formula	system	functional	remark	ε(0/-1) − E_VBM, 4H-SiC [eV]
Si3≡C• dangling bond near the SiO2/4H-SiC polar-face interfaces, model 3	0.9 Å into the 4H-SiC from interface 2, the C face, (000-1), of 4H-SiC against SiO2	HSE06	one site in one model; this method failed its lab check	1.80